GaAl2As3 (P3m1) was studied in r2SCAN, where its lattice constant a equals 4.013 Å, its lattice constant c equals 9.826 Å, its density equals 4.222 g/cm³ and its mean distance to the nearest neighbour equals 2.456 Å.